compound  case  theory  remark  distance from the attacked Al to the leaving O [Å]  distance from the attacked Al to the molecule's O [Å]  distance from the molecule's O to the transferred H [Å]  distance from the leaving O to the transferred H [Å]
glassy HfAl2O5  reaction Al-O + H2O → Al-OH + H-O of one molecule with one Al-O bond, at one 1.96 Å bond picked as typical, with the attacked Al bonded to 6 O, and the leaving O to 4 Al at angles of 92°, 102° and 166° to the bond, in the product  r2SCAN+rVV10  a learned potential made the glass; other bonds change too; the molecule falls apart with no barrier  2.97  1.97  1.34  1.01